Task: estimate the r2SCAN result for Y3MgSn2 (P-62m).
Answer: volume 27.6 Å³ per atom

Task: estimate the r2SCAN result for Ti3Mo2C3N2 (P6_3/mmc, hexagonal).
Answer: magnetic moment 0.00 μB per atom

Task: estimate the r2SCAN result for Y3Fe2Si3 (Cmcm, orthorhombic).
Answer: magnetic moment 0.00 μB per atom

Q: What does r²SCAN+rVV10 give for Nb6Mn6BeGe5 (P-62m, hexagonal) (remark: the magnetic order is undecided)?
A: The lead of parallel spins over the best other order is -3 meV per magnetic atom.

Task: estimate the r2SCAN result for PtSc2O4 (P21/c) (no spin).
Answer: formation energy -2.81 eV per atom

Task: estimate the r2SCAN result for the (110) surface of Ag2ScInTe4 (I-4, tetragonal).
Answer: surface energy 0.29 J/m²

Task: estimate the r²SCAN+U result for MgFe4O5 (C222_1, orthorhombic).
Answer: formation energy -1.71 eV per atom

Q: What does r²SCAN+U+rVV10 give for Cu2NiO3 (Pmmn, orthorhombic)?
A: The calculated band gap is 1.81 eV.

Task: estimate the r²SCAN+rVV10 result for Ba2Mg3O5 (Cmc21).
Answer: volume 14.3 Å³ per atom

Task: estimate the r2SCAN result for Hf5Nb3 (P3m1, trigonal).
Answer: volume 20.6 Å³ per atom

Task: estimate the r2SCAN result for KMo4O6 (P4/mbm) (no spin).
Answer: formation energy -1.92 eV per atom

Q: What does r2SCAN give for Al2WN4 (P4122)?
A: The magnetic moment is 0.00 μB per atom.